DFT results

PET-MAD-S 1.6 (machine-learned potential) gives tetragonal Mg2 Pd1 Pt1 (I4/mmm) (remark: doubtful: it relaxed to a cell whose proportions differ from the given one's by over 8%) an elastic constant C44 of 67.76 GPa, a Poisson's ratio (Hill average) of 0.379, a longitudinal speed of sound in a polycrystal of 3.819 km/s, a transverse speed of sound in a polycrystal of 1.686 km/s and an elastic Debye temperature of 226.8 K.
optB88-vdW predicts that tetragonal Al1 Sb3 Ti2 (P-4m2) has a formation energy of -0.36 eV/atom.
HSE06 gives hexagonal Cr1 Pt5 (P-62m) (remark: not the ground state) a density of states within about 0.2 eV of the Fermi level of 0.604 states/eV per atom, a spin polarisation near the Fermi level of 35.69 % and a largest spin moment on one atom of 3.495 μB.
HSE06 gives Ta2VC3 (P-3m1) an elastic constant C33 of 602.1 GPa, an elastic constant C44 of 263.7 GPa, a Poisson's ratio (Hill average) of 0.218, a longitudinal speed of sound in a polycrystal of 7.364 km/s, a transverse speed of sound in a polycrystal of 4.419 km/s and an elastic Debye temperature of 669.4 K.
r2SCAN+D3(BJ) predicts that trigonal Zn$_3$N$_2$ (trizinc dinitride) (P-3m1) has a density of states within about 0.2 eV of the Fermi level of 0.025 states/eV per atom.
PBEsol gives rhombohedral La1 Nb1 O6 Sr2 (R-3) a static dielectric constant of 56.5. When Sr(La0.5Nb0.5)O3 (alloy, P21/c) is measured, the static permittivity is 27.5 (ceramic, at 8.3 GHz).
PBE0 gives tetragonal Ag2 Cu2 Se4 Ti1 (I-42m) a volume of 22.9 Å³/atom.
HSE06 predicts that orthorhombic C2 N1 V3 (Immm) has a lowest optical phonon at the zone centre (negative if imaginary) of -172.3 cm⁻¹.
PET-OMAD-S (machine-learned potential) gives LaPt2GaGe (I4mm) a volume of 18.9 Å³/atom.
WC gives Mg2ZnCdPt2O8 (Imm2) (+1% uniaxial strain along [010], other dimensions held) a computed smallest direct gap of 0.898 eV.
r2SCAN predicts that Ba2AlGa3O8 (P1) has a mean electronic relative permittivity of 3.121 and a long-wavelength refractive index (mean over directions) of 1.766.
rev-vdW-DF2 gives InCu2SiS4 (I-42m) a density of states within about 0.2 eV of the Fermi level of 0.247 states/eV per atom.
r2SCAN predicts that hexagonal Ti1 Zn1 (P-6m2) has a computed band gap of 0.00 eV.
HSE06 predicts that orthorhombic Ir1 Ni1 W2 (Pmm2) has a formation energy of -0.07 eV/atom.
PBEsol gives tetragonal Ni2 Pd1 Zn3 (P4/mmm) a density of states within about 0.2 eV of the Fermi level of 0.430 states/eV per atom, a Drude plasma energy (mean over directions) of 5.947 eV, a Drude plasma energy (in the basal plane) of 6.489 eV, a Drude plasma energy (along c) of 4.678 eV, a resistivity times mean free path, ρλ (mean over directions) of 9.558 10⁻¹⁶ Ω m² and a resistivity times mean free path, ρλ (in the basal plane) of 7.772 10⁻¹⁶ Ω m².
WC gives rhombohedral C3 Nb1 Ta1 Ti2 (R3m) (constrained to the TaNbW$_2$C$_3$ lattice) a density of states within about 0.2 eV of the Fermi level of 0.480 states/eV per atom.